a-InGaZnO (In:Ga:Zn = 5:1:3), O atom (bonded to 3 In and 1 Zn; 3.80 Å from the defect) at an O vacancy with one H 3.7 Å away (charge +1; as H on metal; the missing O was bonded to 3 In and 1 Zn; the metals nearest to the vacant site are Zn at 1.6 Å, In at 2.1 Å, In at 2.6 Å, Zn at 3.0 Å and In at 3.0 Å) by r2SCAN meta-GGA (remark: such values missed their lab check; a learned potential made the glass) → ¹⁷O quadrupole coupling constant (C_Q) 2.56 MHz, electric field gradient asymmetry parameter 0.13